Simulation summary

the gas-phase reaction ZnMe(NHMe) → ZnMe + NHMe | PBE0-D3(BJ) (remark: not checked against measurements) | bond dissociation enthalpy at 298 K: 300.2 kJ/mol | reaction entropy at 298 K and 1 bar: 141 J/(mol K)
amorphous HfO₂ with 6.7 OH per 100 Å² of surface, reaction HfI4 → HfI4* (between the inhibitors) at a full inhibitor layer of (dimethylamino)trimethylsilane (bound by SiMe3(NMe2) + H* → SiC3H9* + C2H7N; 2.5 per nm²), less one molecule per cell,, 10 Pa gas pressure, 1.19 nm² cell | transition-state theory on HSE06-D3(BJ)//r2SCAN+rVV10 (remark: not checked against measurements; a higher saddle may lie on the way; a lower path may exist; from a constrained structure, not a true saddle; one patch of a glass that a learned potential made; the product can fall back, so it assumes a further step that takes 1 s; the top may be a constrained point on the way into the layer; with estimated vibrations) | log10 of the net rate per site in s⁻¹, ignoring competing reactions (150 °C): 2.3 | log10 of the net rate per site in s⁻¹, ignoring competing reactions (250 °C): 3.8 | log10 of the net rate per site in s⁻¹, ignoring competing reactions (350 °C): 3.9
adsorbed CF on bare Cu(111), coverage 1.14 × 10¹⁴ cm⁻², molecular state | rev-vdW-DF2 (remark: the same calculation in r2SCAN+rVV10 missed its lab check) | adsorption energy (negative if bound): -3.40 eV
Sc-substituted rutile TiO₂ (8-f.u. supercell, 2 Sc_Ti, 1 oxygen vacancy), (101) film strained to lattice-match MoO₂, minimum-energy configuration among those sampled, P1 space group | LDA (remark: not checked against measurements) | strain energy relative to the stress-free cell: 43.5 meV per formula unit | mean in-plane stress (positive if tensile): 6.9 GPa | strain imposed on the film's plane through the basal lattice constant (positive if tensile): 4.75 % | strain imposed on the film's plane through lattice constant c (positive if tensile): -8.77 %
clean rhodium (111) surface, butanethiol adsorbed, in-plane cell area 0.99 nm² | RPBE//r2SCAN+rVV10 (remark: not checked against measurements; its electronic state is in doubt; r2SCAN+rVV10's magnetism here may be an artefact) | molecular adsorption energy (negative if bound): -0.32 eV
interstitial F in amorphous In-Zn-O with an In/Zn atomic ratio of 1/5, EF = E_CBM, μ = ½E(F₂) | HSE06 (relaxed in HSE06) (remark: a learned potential made the glass; not checked against measurements) | standard deviation over sites of the formation energy (charge -1): 0.36 eV
monoanion [Sb(HO₂)₃(OH)₃]⁻ in water solution, octahedral, singlet, ligand bound by 3 O, protonated at O ×3; ligand, in any protonation state: peroxide | B3LYP-D4/C-PCM with no outer waters | O-H bond length of the most positive H: 0.971 Å | zero-point energy: 238.5 kJ/mol | coordination number of Sb: 6
In-Ga-Zn oxide (amorphous, 3:1:2 metal atomic ratio), O atom (bonded to 2 In and 1 Ga; 3.16 Å from the defect) at interstitial H (charge -1; as a hydroxyl; nearest metals Ga at 2.4 Å, In at 2.6 Å, In at 2.7 Å, Zn at 3.3 Å and In at 3.6 Å) | r2SCAN (remark: not checked against measurements; a learned potential made the glass; it may ionize in a larger cell; metals trap two of the electrons, and in HSE06 such forms are almost never as stable as charge +1; without the cell's charged background, about 0.2 eV higher per unit of positive charge; with the core hole its sign may differ) | initial-state O 1s binding-energy shift (relative to its element's mean in the defect-free film): 0.16 eV | initial-state O 1s binding-energy shift (relative to the same atom without the defect): -0.05 eV